Computed values

r²SCAN run on hexagonal Ga₃Pt₃Ni₂ (P6₃/mcm) finished: Ga 4p orbital occupancy per atom = 2.3, gallium 4p band centre (filled states only, Fermi level at zero) = -4.65 eV
r2SCAN+rVV10 run on triclinic C₁₀H₂₈Cl₄N₄O₄ (P1̄) finished: average volume of carbon atoms by Bader partitioning = 7.9 Å3, average volume of hydrogen atoms by Bader partitioning = 5.1 Å3, average volume of oxygen atoms by Bader partitioning = 12.4 Å3, average volume of nitrogen atoms by Bader partitioning = 9.6 Å3, average volume of chlorine atoms by Bader partitioning = 35.7 Å3